Computed values

Crystal	System	Method	Remark	Diffusion jump length λ [Å]	Maximum net displacement of a glass atom in the jump over the barrier [Å]	Saddle-point energy of that single hop relative to its higher-energy endpoint (lower-precision settings) [eV]	Energy barrier for that single jump from its lower-energy side at coarser settings [eV]
amorphous SiO2 of low density	one N2 molecule, at one cell's bottleneck, centred 2.89 Å from the nearest atom of the undisturbed glass, closest contact N to O 2.94 Å	r²SCAN+rVV10	the glass is a bond-switching model; the top is approximate, as no saddle converged	0.8	0.0	0.08	0.08